First-principles data

Formula	Case	Method	Remark	Result
the reaction Rh(EtCp)(CO)2* → Rh(EtCp)(CO)* + CO* on Rh(111) precovered with 1.3 (EtCp) per nm²	1.57 nm² cell	RPBE//rev-vdW-DF2	-	activation barrier from the adsorbed reactant 0.18 eV; energy of the transition state relative to the gas-phase reactant -0.80 eV
the reaction Ir(cod)(Cp)* → Ir(Cp)* + cod* on Ir(211) precovered with 7.7 O per nm²	1.82 nm² cell, cod: 1,5-cyclooctadiene	r²SCAN+rVV10//rev-vdW-DF2	the same calculation in rev-vdW-DF2 missed its lab check on clean surfaces' barriers	activation barrier from the adsorbed reactant 1.64 eV
dissociation of adsorbed CH3OH into adsorbed CH3O and H on (CH3)3CN-precovered Mo(321) (3.0 (CH3)3CN per nm²)	1.67 nm² surface supercell	r²SCAN+rVV10//rev-vdW-DF2	the same calculation in rev-vdW-DF2 missed its lab check on clean surfaces' barriers; the layer has a lower arrangement that the search missed; the search may have missed a lower arrangement of the layer	activation barrier from the adsorbed reactant 0.37 eV; reverse activation barrier from the separately adsorbed products 2.31 eV
the reaction Ru(EtCp)(dmpd)* → Ru(CH3C(CH)CHC(CH2)CH3)(EtCp)* + H* on Ru(10-15) precovered with 1.2 dmpd per nm²	1.69 nm² cell, dmpd: 2,4-dimethylpentadienyl	optB88-vdW//rev-vdW-DF2	the same calculation in rev-vdW-DF2 missed its lab check on clean surfaces' barriers	activation barrier from the adsorbed reactant 0.27 eV; energy of the transition state relative to the gas-phase reactant -1.85 eV; energy of the transition state less that on the clean surface, both relative to the gas 1.94 eV